Computed values

With DFT-r2SCAN, we obtain for AgSbSe in C2/m (on the lattice of AgSbTe) a theoretical band gap of 0.0 eV.
Calculations on V2MnRu3 in P4/mmm with DFT-HSE06 (remark: not the ground state) yield a theoretical band gap of 0.0 eV.